| Formula | Space group | Method | G0W0 electron lifetime at 2 eV [fs] | Mean free path for inelastic scattering of 2 eV electrons at the G0W0 level [nm] | Mean free path for inelastic scattering of 5 eV electrons at the G0W0 level [nm] | G0W0 hole lifetime at 2 eV [fs] | Inelastic scattering length of holes at 2 eV in the G0W0 approximation [nm] |
|---|---|---|---|---|---|---|---|
| MgHfZr | I4mm | G0W0@r2SCAN | 5.3 | 1.9 | 0.5 | 3.5 | 1.2 |